compound & symmetry & case & method & remark & result & experimental value \\
\hline
beta-iron disilicide & - & manganese dopant on an iron site (Mn_Fe) (site 1 of 2), substitution level 1/8 & RS-DDH & doubtful & calculated largest eigenvalue gap in the neighborhood of the Fermi level 0.695 eV & undoped FeSi2 (β, Cmce): band gap 0.85 eV (direct) \\
Pb₇S₂Se₂Te₃ & P1̄ & - & HSE06 & - & unit-cell edge length a 4.410 Å; unit-cell edge length b 9.960 Å; length of lattice vector c 10.83 Å; calculated density 7.929 g cm⁻³; avg. NN distance r_NN 3.048 Å; shortest interatomic distance 2.983 Å & - \\
In₃S₄ & I4₁/amd & - & r2SCAN & doubtful: the k-mesh, or the interpolation on it, may be too coarse & unit-cell edge length a 7.834 Å; length of lattice vector c 10.98 Å & - \\
ordered Ga₀.₅Al₀.₂₅In₀.₂₅P₀.₇₅As₀.₂₅ & Cm & - & PET-OMat-S+D3(BJ) (machine-learned potential) & - & volume per atom 22 Å³ per atom & - \\
LaYNi7 & R3m & - & PBEsol & - & density of states within about 0.4 eV of the Fermi energy 1.007 states/eV per atom; spin polarisation of the electronic states near the Fermi level -15.20 %; largest local magnetic moment (spin contribution) 0.289 μ_B; mixing enthalpy with respect to R3̄m Y₂Ni₇ and R3̄m La₂Ni₇ 9.694 meV per atom & - \\
K₂H₂VOF₅ & C2/c & neutral vanadium-site vacancy (v_V), 44-atom supercell, referenced to the pure elements & r²SCAN+D3(BJ) & - & energy of formation 6.5 eV & - \\
zinc metagermanate ilmenite & - & (101̄1) surface plane, slab thickness = 4.1 Å & HSE06 & - & electron affinity χ 3.5 eV & - \\
Y₃AgGa₁₂ & P4/mmm & neutral yttrium-site vacancy (V_Y) (site 1 of 2), 32-atom supercell, referenced to the pure elements & TM & doubtful: it includes the strain energy of another functional's geometry & energy of formation 3.7 eV & - \\
Cu8P & I4/mmm & (100) surface, 7.6 Å film & r²SCAN+D3(BJ) & - & E_vac − E_F 4.4 eV & - \\
ordered Cd₀.₅Zn₀.₅S & Cm & (010) surface plane, slab thickness = 7.9 Å & PBEsol & - & surface formation energy 0.4 J/m^2 & - \\
Hf₂VS₃Se₃ & Cm & free-standing 2D crystal, 2-layer slab & HSE06+D3(BJ) & - & magnetic moment 0.1 μ_B/atom & - \\
V2GaC & P63/mmc & (11-20) surface, 4.4 Å film & r²SCAN+SOC & - & density of states within about 0.2 eV of the Fermi energy 0.444 states/eV per atom & - \\
SrSbO₃ & R3 & - & HSE06 & - & ΔH_f -2.0 eV atom⁻¹ & - \\
ZrP2O6F2 & P-3m1 & - & HSE06+D3 & - & calculated VBM–CBM gap 6.1 eV & - \\
CoCuAl & F-43m & Zn substituting for Cu, 1 in 8 & r2SCAN & - & density of states within about 0.4 eV of the Fermi energy 0.727 states/eV per atom; spin polarisation of the electronic states near the Fermi level -45.30 %; largest local magnetic moment (spin contribution) 1.783 μ_B & - \\
TaWS₂Se₂ & P3m1 & molybdenum dopant on a tungsten site (Mo_W), substitution level 1/4 & MS0 & - & density of states within about 0.4 eV of the Fermi energy 0.352 states/eV per atom & - \\
Cu₇Si & Fm3̄m & arsenic dopant on a silicon site (As_Si), substitution level 1/4 & r²SCAN+SOC & doubtful: it includes the strain energy of another functional's geometry & energy of substitution 0.7 eV & - \\
Mg₅Pb₃S₄Se₂Te₂ & I4mm & - & PBEsol & - & volume per atom 24 Å³ per atom & - \\
InGaAl2N4 & P-42c & Ge substituting for In, 1 in 4 & PBEsol+D3(BJ) & doubtful: it includes the strain energy of another functional's geometry & energy of substitution 0.9 eV & - \\
FeSn2 & I4/mcm & Ti substituting for Fe, 1 in 8 & r²SCAN+rVV10 & not the ground state & density of states within about 0.4 eV of the Fermi energy 0.527 states/eV per atom; spin polarisation of the electronic states near the Fermi level -19.06 %; total spin moment m_s of the cell 14.32 μ_B; largest local magnetic moment (spin contribution) 2.579 μ_B & - \\
BaMgAu₂Ga & I4̄m2 & - & PET-MAD-S 1.6 (machine-learned potential) & doubtful: it relaxed to a cell whose proportions differ from the given one's by over 8%; without LO-TO splitting & highest optical phonon frequency at Γ 238 cm^-1 & - \\
Fe5Pt2PdNi2 & Pmmm & (110) surface, 4.3 Å film & PBEsol & - & magnetic moment 1.8 μ_B/atom & - \\
Ca₂BiAs & P4/mmm & (110) surface plane, slab thickness = 10.0 Å & PBEsol & - & surface formation energy 0.6 J/m^2 & - \\
Zr₁₂AlIn₅N₆ & P6̄2m & - & r2SCAN & - & density of states within about 0.4 eV of the Fermi energy 0.384 states/eV per atom; mixing enthalpy with respect to P63/mmc Zr₂InN and P63/mmc Zr₂AlN 3.286 meV per atom & - \\
SrAuZn₂Sn & I4mm & (100) surface plane, slab thickness = 6.7 Å & r²SCAN+SOC & doubtful: it includes the strain energy of another functional's geometry & surface formation energy 0.9 J/m^2 & - \\
Zr₃N₂ & Immm & (100) surface plane, slab thickness = 9.8 Å & PBEsol & - & density of states within about 0.2 eV of the Fermi energy 0.696 states/eV per atom & - \\
Pt₂Al₃ & P3̄m1 & scandium dopant on an aluminum site (Sc_Al) (6-fold site), substitution level 1/18 & PET-OMAD-S (machine-learned potential) & - & energy of substitution 0.0 eV & - \\
Ti₂Al & P6̄2m & neutral titanium-on-aluminum antisite (Ti_Al), 36-atom host supercell & HSE06 & - & density of states within about 0.4 eV of the Fermi energy 0.422 states/eV per atom & - \\
indium gallium zinc oxide & R3m & gold dopant on a zinc site (Au_Zn), substitution level 1/4 & AM05+U & - & total spin moment m_s of the cell 0.967 μ_B; largest local magnetic moment (spin contribution) 0.448 μ_B & - \\
Zr₃TaTe₈ & R3̄m & free-standing 2D crystal, 1L nanosheet & optPBE-vdW & doubtful: it includes the strain energy of another functional's geometry & ΔH_f -0.7 eV atom⁻¹ & - \\
Zr₆CN₃ & C2 & - & r2SCAN & - & ΔH_f -1.4 eV atom⁻¹ & - \\
D019 Co3Pt & P63/mmc & neutral C interstitial, 24-atom cell, from the pure elements & PBEsol & doubtful & energy of formation 0.9 eV & - \\